When a 5-atom Re cluster on monolayer MoS2 (lowest form found, unreacted with the surface) is calculated with rev-vdW-DF2 (remark: the same calculation in r2SCAN+rVV10 missed its lab check), the excess energy per atom relative to the bulk metal is 3.20 eV and the E_bind per atom, free-atom reference (positive = stable) is 4.89 eV.
We ran PBEsol on Co_6 on clean rutile TiO2(110) (lowest-energy geometry found, no chemical reaction with the support) (remark: the same calculation in r2SCAN+rVV10 missed its lab check; depends on the slab's thickness) and found that its excess energy per atom relative to the bulk metal is 1.73 eV and its E_bind per atom, free-atom reference (positive = stable) is 4.09 eV.
When Re_4 cluster supported on a MoTe2 monolayer (lowest-energy geometry found, no chemical reaction with the support) is calculated with rev-vdW-DF2 (remark: the same calculation in r2SCAN+rVV10 missed its lab check; rests on an intact structure that is metastable against reacting with the surface), the excess energy per atom relative to the bulk metal is 3.71 eV, the E_bind per atom, free-atom reference (positive = stable) is 4.37 eV and the splitting energy into 2-atom + 2-atom adsorbed clusters is 4.79 eV.
When a supported 3-atom Rh cluster on hydroxylated m-HfO2(-111) bearing 2.3 terminal and 2.3 bridging OH groups per square nanometre (lowest-energy geometry found, no chemical reaction with the support) is calculated with PBEsol (remark: the same calculation in r2SCAN+rVV10 missed its lab check; rests on an intact structure that is metastable against reacting with the surface), the excess energy per atom relative to the bulk metal is 2.90 eV and the E_bind per atom, free-atom reference (positive = stable) is 3.78 eV.
We ran PBEsol on a 6-atom Al cluster on β-Si3N4(10-10) with 4.5 NH2 and 4.5 NH per nm² (lowest-energy geometry found, no chemical reaction with the support) (remark: the same calculation in r2SCAN+rVV10 missed its lab check; a cluster changed between flat and heaped in this method; the flat form isn't level) and found that its excess energy per atom relative to the bulk metal is 1.20 eV, its E_bind per atom, free-atom reference (positive = stable) is 2.61 eV, its splitting energy into 4-atom + 2-atom adsorbed clusters is 2.15 eV and its splitting energy into 3-atom + 3-atom adsorbed clusters is 2.11 eV.
When an adsorbed Re5 cluster on an α-cristobalite SiO2(101) slab with areal densities of 2.4 nm⁻² for OSi(CH3)3 and 2.4 nm⁻² for OH (lowest-energy geometry found, no chemical reaction with the support) is calculated with r2SCAN+rVV10 (remark: this method missed its lab check; may include a change of the surface itself; an atom lies within the surface; rests on an intact structure that is metastable against reacting with the surface), the excess energy per atom relative to the bulk metal is 4.06 eV, the E_bind per atom, free-atom reference (positive = stable) is 3.90 eV and the splitting energy into 3-atom + 2-atom adsorbed clusters is 6.14 eV.
When 4-atom Ti cluster on CH3-covered Si(111) with full coverage of one CH3 on each top-layer Si atom (lowest-energy geometry found, no chemical reaction with the support) is calculated with PBEsol (remark: the same calculation in r2SCAN+rVV10 missed its lab check; a much lower form may have been missed; rests on an intact structure that is metastable against reacting with the surface; the flat form may be barely stable, or a saddle), the excess energy per atom relative to the bulk metal is 2.87 eV and the E_bind per atom, free-atom reference (positive = stable) is 2.95 eV.